{"formula": "Sr2VO(PO4)2", "sg": "Cc", "xc": "r²SCAN+U", "stiffness matrix element C46 [GPa]": 0.2}
{"formula": "LaMgAg4In2", "sg": "R-3m", "xc": "r2SCAN", "stiffness matrix element C11 [GPa]": 123, "stiffness matrix element C12 [GPa]": 58.7, "stiffness matrix element C13 [GPa]": 51.1, "stiffness matrix element C33 [GPa]": 81.2, "stiffness matrix element C44 [GPa]": 21.3, "stiffness matrix element C14 [GPa]": -14.4}
{"formula": "LaIrSi", "sg": "P213", "xc": "r2SCAN", "stiffness matrix element C11 [GPa]": 140, "stiffness matrix element C12 [GPa]": 107, "stiffness matrix element C44 [GPa]": 29.3}
{"formula": "WMo3", "sg": "Cm", "xc": "r2SCAN", "stiffness matrix element C46 [GPa]": 0.0}